{"formula": "a-InGaZnO (In:Ga:Zn = 3:2:1)", "case": "O atom (of those within 4 Å) whose 1s level changes most at an O vacancy (charge +2)", "xc": "r²SCAN with half a core hole", "remark": "such values missed their lab check; a learned potential made the glass; some sites aren't minima in HSE06; some sites include a lasting rearrangement of the glass", "shift in the O K-edge absorption threshold from that of the same atom with no defect, average of 36 sites [eV]": -0.24, "O K-edge absorption onset shift relative to the same atom without the defect, minimum over 36 sites [eV]": -1.76, "ΔE_onset (O K-edge XAS, same atom with defect minus without, max over 36 sites) [eV]": 0.70, "variability (1 SD) of the O K-edge absorption threshold shift across 36 sites [eV]": 0.50, "O K-edge onset shift relative to the same atom without the defect, averaged over the 4 sites bonded to 2 In and 1 Ga [eV]": -0.35, "per-atom defect-induced shift of the O K-edge onset, averaged over the 5 O sites coordinated by 2 In, 1 Ga and 1 Zn [eV]": 0.06}
{"formula": "amorphous indium gallium oxide with an atomic In:Ga ratio of 1:5", "case": "O atom (of a hydroxyl; neighbours Ga at 1.93 Å (which has 4 O), Ga at 2.03 Å (5 O), In at 2.46 Å (6 O); H at 0.997 Å; 1.0 Å from the defect) at interstitial H (charge +1; as a hydroxyl; nearest metals Ga at 2.5 Å, In at 2.6 Å, Ga at 2.6 Å, Ga at 2.7 Å and In at 2.8 Å)", "xc": "LAK with a full core hole on r²SCAN geometries", "remark": "such values missed their lab check; a learned potential made the glass", "oxygen K-edge absorption threshold shift ΔE relative to the same atom in the absence of the defect [eV]": 1.83, "O K-edge XAS centroid shift vs. the same atom in the defect-free structure [eV]": 0.84}
{"formula": "a-InGaZnO₄", "case": "hydroxyl's O at interstitial H (charge +1)", "xc": "r²SCAN with half a core hole", "remark": "such values missed their lab check; a learned potential made the glass; some sites aren't minima in HSE06; some sites include a lasting rearrangement of the glass", "O K-edge onset shift relative to the same atom without the defect, averaged over the 9 sites bonded to 1 In and 1 Ga [eV]": 1.97, "O K-edge onset shift relative to the same atom without the defect, averaged over the 12 sites bonded to 1 In and 2 Zn [eV]": 2.15}
{"formula": "a-InGaZnO (In:Ga:Zn = 1:4:1)", "case": "O atom (neighbours Ga at 1.82 Å (which has 4 O), Ga at 1.87 Å (5 O), Ga at 2.03 Å (5 O); 2.81 Å from the defect) at an O vacancy (charge 0; the missing O was bonded to 1 In and 2 Ga; nearest metals Ga at 1.8 Å, In at 1.8 Å, Ga at 2.6 Å, Ga at 3.3 Å and Ga at 3.3 Å)", "xc": "LAK with a full core hole on r²SCAN geometries", "remark": "such values missed their lab check; a learned potential made the glass", "oxygen K-edge absorption threshold shift ΔE relative to the same atom in the absence of the defect [eV]": -0.22, "O K-edge XAS centroid shift vs. the same atom in the defect-free structure [eV]": 0.01}